HNMe2 adsorbed on β-Si3N4(0001) with 6.0 Si-H and 6.0 NH per nm² (coverage 0.67 per nm², intact) was studied in r2SCAN+rVV10, where its shortest N-H···N hydrogen bond length, from surface H to acceptor N equals 2.16 Å.